LAK on r2SCAN geometries run on amorphous InGaZnO4 (cooled at 270 K/ps), Ga atom (bonded to 4 O; 3.54 Å from the defect) at an O vacancy (charge +2; the missing O was bonded to 3 In and 1 Ga; nearest metals In at 2.2 Å, In at 2.3 Å, Ga at 2.3 Å, In at 2.7 Å and In at 3.4 Å) (remark: such values missed their lab check; a learned potential made the glass; the structure isn't a minimum in HSE06) finished: quadrupole coupling C_Q of ⁷¹Ga = -17.4 MHz
HSE06 on r2SCAN geometries run on non-crystalline Ga2O3, Ga atom (bonded to 5 O; 3.55 Å from the defect) at interstitial H (charge -1; as H on metal; nearest metals Ga at 1.5 Å, Ga at 2.3 Å, Ga at 3.0 Å, Ga at 3.4 Å and Ga at 3.5 Å) (remark: such values missed their lab check; a learned potential made the glass; usually not the lowest form at this charge; includes a lasting rearrangement of the glass) finished: quadrupole coupling C_Q of ⁷¹Ga = 20.5 MHz
r²SCAN run on non-crystalline In–Ga–Zn oxide with [In]:[Ga]:[Zn] = 4:1:1, Ga atom (bonded to 4 O at 1.80 to 1.91 Å), defect-free quenched configuration #1 (remark: such values missed their lab check; a learned potential made the glass) finished: quadrupole coupling C_Q of ⁷¹Ga = 24.3 MHz, field-gradient asymmetry η = 0.36
r²SCAN run on amorphous oxide of In and Ga in the atomic ratio 1:1, Ga atom (bonded to 6 O; 3.69 Å from the defect) at interstitial H (charge -1; as a hydroxyl; nearest metals Ga at 2.4 Å, Ga at 2.5 Å, Ga at 2.5 Å, Ga at 2.8 Å and In at 2.9 Å) (remark: such values missed their lab check; a learned potential made the glass; it may ionize in a larger cell; metals trap two of the electrons, and in HSE06 such forms are almost never as stable as charge +1; includes a lasting rearrangement of the glass) finished: quadrupole coupling C_Q of ⁷¹Ga = -10.0 MHz, field-gradient asymmetry η = 0.38
r²SCAN run on amorphous Ga-Zn oxide (Ga:Zn = 5:1), Ga atom (bonded to 5 O; 3.43 Å from the defect) at interstitial H (charge +1; as a hydroxyl; nearest metals Ga at 2.5 Å, Zn at 2.6 Å, Ga at 2.8 Å, Ga at 3.4 Å and Zn at 3.5 Å) (remark: such values missed their lab check; a learned potential made the glass; includes a lasting rearrangement of the glass; the sign means little, as η is near 1) finished: quadrupole coupling C_Q of ⁷¹Ga = -10.6 MHz, field-gradient asymmetry η = 0.97